Calculated properties

The etch step (*Si)3Si• + BCl3(g) → (*Si)3SiCl + BCl2(g) (the dangling bond taking Cl from BCl3) on Si(111) covered by 1 ML F (one per top Si atom) (1.15 nm² supercell) was studied in RPBE//r2SCAN+rVV10 (remark: not checked against measurements), where its adsorption energy before reaction (negative if bound) equals 0.14 eV, its reaction energy (from the separated reactants to the separated products) equals 1.05 eV, its reaction energy (from the separated reactants to the adsorbed products, before desorption) equals 1.13 eV and its desorption energy of the gaseous product equals -0.09 eV. Within RPBE//r2SCAN+rVV10, the ligand transfer F* + Al(CH3)3 → CH3* + AlF(CH3)2, which hands CH3 to a top Si atom (originally bonded to 3 O and 1 F) on α-cristobalite SiO2(101) with 4.9 F atoms per nm² (1.63 nm² supercell) (remark: not checked against measurements) is found to have an adsorption energy before reaction (negative if bound) of 0.17 eV, a reaction energy (from the separated reactants to the separated products) of -0.71 eV, a reaction energy (from the separated reactants to the adsorbed products, before desorption) of -0.52 eV and a desorption energy of the gaseous product of -0.19 eV.